Calculated properties

At the r²SCAN level, BiInTa₂O₈ (space group No. 2) shows a shear modulus G of 69 GPa and a Young's modulus of 180 GPa. According to r²SCAN, Ba3O2Br (space group P21/m) has a density of 4.27 g/cm³, a signed distance to the hull of all other phases (positive above) of 33 meV/atom, an E_coh per atom of 4.68 eV per atom and a D(EF) of 0.21 per eV per atom. At the r²SCAN+rVV10 level, CuPS (space group No. 62) shows a net spin moment of 0.00 μ_B/atom. According to r²SCAN, a Ba₃ZnO₄(0001) slab (space group No. 167) (remark: may be polar) has a surface energy per unit area of 0.75 J/m^2. At the r²SCAN+rVV10 level, Cs₂TeO₄ (space group No. 62) shows a bulk modulus of 25 GPa. According to r²SCAN+rVV10, GSO (Gd₂SiO₅) (remark: the magnetic order is undecided) has a net spin moment of 0.00 μ_B/atom. At the r²SCAN+rVV10 level, Zn2As2O7 (space group C2/c) shows a bulk modulus of 79 GPa. At the r²SCAN+rVV10 level, Li2CdSiSe4 (space group I-4) shows a calculated band gap Eg of 2.93 eV. According to r²SCAN, the (211) surface of Zr2Ni2In (space group P4/mbm) (no spin) has a surface energy per unit area of 1.81 J/m^2. At the r²SCAN level, a Sr₃FeRhO₆(11-20) slab (space group No. 167) shows an ionisation energy of 2.34 eV. At the r²SCAN level, K₃Nb(O₂)₄ (space group No. 121) shows a bulk modulus of 38 GPa. According to r²SCAN+rVV10, Sc₂TcAg (space group No. 123) has a net spin moment of 0.00 μ_B/atom. According to r²SCAN, a Fe₄Al₃Si(101) slab (space group No. 229) (ISPIN = 1) has a surface energy per unit area of 2.48 J/m^2. According to r²SCAN, Ti₆NiC₄ (space group No. 12) has a bulk modulus of 157 GPa. According to HSE06, Ruddlesden-Popper Sr₃Fe₂O₆ (space group No. 139) has a ΔHf of -2.42 eV per atom. Measurements on Sr3Fe2O6 (I4/mmm) find a formation enthalpy of -684.6 kcal/mol (298 K). According to r²SCAN, LaCu₆Si₂ (space group No. 123) has a ΔHf of -0.29 eV per atom.